Computed values

With PBEsol, we obtain for KLaRu2O6 (space group P4/mmm) (-2% biaxial strain in the (100) plane) (remark: doubtful) a highest spin magnetic moment among all atomic sites of 0.000 Bohr magnetons.
With PBEsol, we obtain for NiCu4 (space group No. 166) (shear strain of +3.6% between the [1-100] and [0001] directions) (remark: doubtful) a tangential stress of 1.856 GPa.